Calculated properties

With r2SCAN+rVV10, we obtain for Ta-substituted HfO2 in the non-polar orthorhombic Pbcn structure with 12.5% dopant and 3.12% compensating vacancies, both on the cation sublattice (fully relaxed, single Hf27Ta4O64 SQS) a mean Bader charge of Ta of 3.03 e, a mean Bader charge of Hf of 2.74 e and a mean Bader charge of O of -1.34 e.
With r2SCAN, we obtain for a random bcc W0.25Ta0.75 alloy a mean Bader charge of Ta of 0.23 e and a mean Bader charge of W of -0.69 e.
Calculations on Pca2₁ ZrO2 with 3.12% Ta on cation sites and 1.56% N on anion sites (fully relaxed, single Zr31TaO63N SQS) with r2SCAN+rVV10 yield a mean Bader charge of Ta of 2.95 e, a mean Bader charge of Zr of 2.69 e, a mean Bader charge of O of -1.34 e and a mean Bader charge of N of -1.63 e.
With r2SCAN+rVV10, we obtain for Pca2₁ HfO2 with 3.12% Ta on cation sites and 1.56% N on anion sites (fully relaxed, single Hf31TaO63N SQS) a mean Bader charge of Ta of 2.96 e, a mean Bader charge of Hf of 2.73 e, a mean Bader charge of O of -1.36 e and a mean Bader charge of N of -1.66 e.